(43-72) twinning boundary in Ru (hcp); DFT-r2SCAN; shortest Ru-Ru distance: 2.32 Å